Calculated properties

Q: What does r²SCAN give for tetragonal Mg₂WAu₃ [P4/mmm, tetragonal]?
A: The calculated band gap E_g is 0.00 eV.